DFT results

r²SCAN run on Ga2IrO6 (P4_2/mnm) finished: energy of formation = -1.44 eV per atom
PBEsol+DMFT at 600 K with a fixed double counting, paramagnetic run on Ni5Pd2Cu (P4/mmm), double counting: fixed, bands: pbesol, kelvin: 600 finished: paramagnet's gap by DMFT = 0.0 eV, mass enhancement by DMFT = 2.10, electronic heat capacity coefficient γ by DMFT, per formula unit = 112.3 mJ/(mol K²), paramagnet's largest lasting local moment along one axis by DMFT = 0.38 μB, largest instantaneous local moment along one axis by DMFT = 1.06 μB